First-principles data

the transition state of the gas-phase reaction MoCp2 + cyclo[NHSiH2NHSiH2] → MoH(cyclo[NSiH2NHSiH2])Cp2 (singlet path; second reactant: a molecular model of a silazane ring of two Si; surface modeled: silicon nitride) was studied in ωB97X-D3(BJ), where its H···N separation in the bond undergoing cleavage equals 1.30 angstrom, its MBO(H–N) for the breaking bond equals 0.36, its forming Mo–H bond length equals 1.73 angstrom, its Mayer bond order of the incipient Mo···H bond equals 0.52, its forming Mo–N bond length equals 2.20 angstrom and its Mayer bond order of the incipient Mo···N bond equals 0.39. the gas-phase silylation Ru(Me-amd)2(CO)2 + SiH2Cl2 → Ru(Me-amd)(SiHCl2)(CO)2 + HMe-amd (HMe-amd: N,N'-dimethylacetamidine, Me-amd: N,N'-dimethylacetamidinate) was studied in ωB97X-D3(BJ), where its newly formed H–N bond distance in product 2 equals 1.00 angstrom and its H–N Mayer bond order in the second product (new bond) equals 0.97. Within ωB97X-D3(BJ), the product complex of the gas-phase protolysis Ti(N(CH3)2)4 + H2O2 → Ti(N(CH3)2)3(OOH) + HN(CH3)2 (singlet) is found to have a separation of the hydrogen and nitrogen atoms between which the reaction forms a bond of 1.02 angstrom and a H-N Mayer bond order (bond formed by the reaction) of 0.94. Within ωB97X-D3(BJ), the gas-phase protolysis Ru(Me-amd)2(CO)2 + HCl → Ru(Me-amd)Cl(CO)2 + HMe-amd (HMe-amd: N,N'-dimethylacetamidine, Me-amd: N,N'-dimethylacetamidinate) is found to have a newly formed H–N bond distance in product 2 of 1.00 angstrom and a H–N Mayer bond order in the second product (new bond) of 0.97.